Crystal & Symmetry & System & Theory & Lowest optical phonon at the zone centre (negative if imaginary) [cm⁻¹] \\
\hline
CuAu-ordered InGaP2 & P-4m2 & - & PET-MAD-S 1.6 (machine-learned potential) & 85.23 \\
Au$_{2}$NiSn & Fm-3m, cubic & - & DFT-PBEsol & 91.82 \\
CdZnSSe & P3m1, trigonal & +1.2% isotropic strain within the (0001) plane & Stillinger-Weber (force field) & 89.02 \\
TaAl & P4/mmm & +2% uniaxial strain along [001], other dimensions held & DFT-PBE & 195.5 \\
MnCo$_{2}$ & P-3m1, trigonal & - & PW91 & 133.8 \\
ReMoO$_{6}$ & P4/mmm, tetragonal & - & PET-OMat-S (machine-learned potential) & -47.61 \\
LiBSe$_{2}$ & R3m, rhombohedral & - & DFT-PBE & 63.50 \\
Hf$_{2}$Ti$_{2}$CN$_{3}$ & R-3m, rhombohedral & - & PET-MAD-S 1.6 (machine-learned potential) & 111.4 \\
Ga$_{2}$SeS & R3m, rhombohedral & - & SevenNet-l3i5+D3(BJ) (machine-learned potential) & 52.37 \\
wurtzite GaAs & P63mc & -1% biaxial strain in the (10-10) plane & PBEsol+D3 & 49.60 \\
Sr2SbNbO6 & Pmm2 & - & MACE-MPA-0 (machine-learned potential) & -188.1 \\
Ga$_{4}$NP$_{3}$ & P-4m2, tetragonal & strained +4.5% in shear between [100] and [001] & GFN1-xTB (tight binding) & 76.70 \\